Calculated properties

Within r2SCAN, O interstitial near the amorphous Al2O3/amorphous InGa3Zn2O8 interface (1.2 Å into the amorphous Al2O3 from interface 2, bonded to 1 Ga + 1 O + 1 Zn at charge +2, bonded to 2 Al + 1 Zn at charge -2) (remark: one site in one model; a metastable level in HSE06; the glass itself may hold the carrier; not converged with the cell's size; the same calculation in HSE06 missed its lab check) is found to have a transition level above valence band of amorphous InGa3Zn2O8 (0/-1) of 1.42 eV. Br_C in 4H-SiC in No. 186 (4H polytype, C(h) site, q = +3, no phonon-carrier scattering, defect concentration 1×10²⁰ cm⁻³) was studied in PBEsol (partly with r2SCAN force constants) + T-matrix and Boltzmann transport (remark: the same calculation in r2SCAN missed its lab check on dopants that give free carriers; the defect's scattering is probably a little low; from a small supercell, whose images affect the defect strongly), where its lattice thermal conductivity at 300 K (perpendicular to c) equals 161 W/(m K) and its lattice thermal conductivity at 300 K (along c) equals 144 W/(m K). the reaction cyclo[CH2CH2CHCHCH]* → CpH* + H* on Al-terminated Al3Ta(110) was studied in r2SCAN+rVV10//rev-vdW-DF2 (remark: not checked against measurements), where its reaction energy (each species adsorbed separately) equals 0.91 eV. TaI4 adsorbed on Si-terminated TaSi2(10-12) was studied in rev-vdW-DF2, where its shortest bond from adsorbate Ta to surface Si equals 2.53 Å, its shortest bond from adsorbate Ta to surface Ta equals 3.10 Å, its shortest bond from adsorbate I to surface Ta equals 2.95 Å, its shortest bond from adsorbate I to surface Si equals 2.61 Å and its longest Ta-I bond length within the adsorbate equals 3.25 Å. Zn_Si in α-quartz SiO2 (N↑ − N↓ equivalent to 0 μB at q = 0 and 1 μB at q = -1) was studied in HSE06, where its mass-weighted displacement ΔQ between the charge states (0/-1) equals 11.93 amu^½ Å and its largest displacement of an atom between the charge states (0/-1) equals 1.21 Å. The reaction [C4H9S]* + Mo(cht)(CO)3 → [C4H9S]Mo(cht)(CO)2* + CO (Mo(cht)(CO)3 = tricarbonyl(cycloheptatriene)molybdenum) at a full inhibitor layer of butanethiol (bound by BuSH → C4H9S* + ½ H2; 5.6 per nm²) on bare TiN(100) (1.78 nm² cell) was studied in rev-vdW-DF2//r2SCAN+rVV10 (remark: not checked against measurements; from a constrained structure, not a true saddle; its electronic state is in doubt; the reference layer relaxed to a lower form), where its activation barrier (from the adsorbed state) equals 5.66 eV. gas-phase silyl group transfer between HfF4 and SiH2Cl2 producing Hf(SiHCl2)F3 and HF was studied in ωB97M-V//ωB97X-D3(BJ) (remark: not checked against measurements; the saddle lies below the separated products), where its activation enthalpy at 298 K (from separated reactants, singlet path) equals 197.9 kJ/mol. Within r2SCAN+rVV10, a surface O atom (bonded to 2 Hf, and to Si of the adsorbate; 0.1 Å above the adsorbate-free surface's top heavy atom) beside reacted SiF4 (split into F3Si (on Hf and O) and F (on Hf)) on bare (-111) surface of monoclinic HfO2 (surface coverage 0.76 nm⁻²) (remark: other products may be lower) is found to have a shortest bond length O-Hf of 2.22 Å, a longest bond length O-Hf of 2.25 Å and a bond length O-Si (to the adsorbate) of 1.60 Å.